Calculated properties

alpha-quartz SiO<sub>2</sub> (#154), silicon–oxygen divacancy (V<sub>Si</sub>–V<sub>O</sub>), μ<sub>tot</sub>(q = -1) = 1 μB, μ<sub>tot</sub>(q = -2) = 0 μB by HISS (remark: it has rearranged away from the named sites; such values missed their lab check) => relaxation energy (charge -1, from the geometry of charge -2) 1.43 eV, Huang Rhys factor (charge -1, from the geometry of charge -2) 34, effective phonon energy (charge -1, along the -1/-2 configuration coordinate) 35 meV, relaxation energy (charge -2, from the geometry of charge -1) 1.47 eV, Huang Rhys factor (charge -2, from the geometry of charge -1) 34, effective phonon energy (charge -2, along the -1/-2 configuration coordinate) 37 meV
Cu(111) under a methylated silica monolayer that faces it with 2 methyl groups and 2 hydroxyl groups per Si8O12 cell, low-k dielectric model by r2SCAN+rVV10 (remark: not checked against measurements; an idealized interface) => work of adhesion 0.236 J/m²
a-In–Ga–Zn–O with cation ratio In:Ga:Zn = 2:3:1, O atom (bonded to 2 In and 1 Ga; 2.52 Å from the defect) at interstitial H (charge +1; as a hydroxyl; nearest metals Ga at 2.4 Å, Zn at 2.8 Å, In at 2.8 Å, In at 3.4 Å and In at 3.5 Å) by r2SCAN (remark: not checked against measurements; a learned potential made the glass; without the cell's charged background, about 0.2 eV higher per unit of positive charge; with the core hole its sign may differ) => initial-state O 1s binding-energy shift (relative to its element's mean in the defect-free film) -0.27 eV, initial-state O 1s binding-energy shift (relative to the same atom without the defect) 0.23 eV
RuAl<sub>6</sub> (#63) by optB88-vdW//rev-vdW-DF2 (remark: has imaginary modes) => formation energy -0.3 eV per atom
α-Co, diffusion of cobalt-site silver via cobalt vacancies, path: the lowest for long-range travel within one plane by RPBE => migration barrier 0.95 eV
diamond cubic Si (Fd-3m), interstitial Nb, charge +2, spin 3/2, about Td symmetry, nucleus: Si with 4 Si at 2.35 to 2.44 Å and 1 Nb at 2.79 Å, 2.79 Å from the atom with the most spin, mean of 6 alike by HSE06 (remark: sensitive to the k-mesh; the isotropic part lacks core polarization) => principal ²⁹Si hyperfine value (smallest in size) 2.73 MHz, principal ²⁹Si hyperfine value (middle in size) 3.44 MHz, principal ²⁹Si hyperfine value (largest in size) -11.2 MHz
gaseous SiHFCl2, name: dichlorofluorosilane by binary-encounter-Bethe (BEB) theory on Hartree-Fock orbitals with an ωB97M-V threshold (remark: not checked against measurements) => total electron-impact ionization cross section at 200 eV 7.39 Å², total electron-impact ionization cross section at 500 eV 4.38 Å², total electron-impact ionization cross section at 1000 eV 2.67 Å²
the gas-phase dissociation ZrCpH3 → ZrCpH2 + H by ωB97M-V//ωB97X-D3(BJ) (remark: not checked against measurements) => bond dissociation energy at 0 K 3.09 eV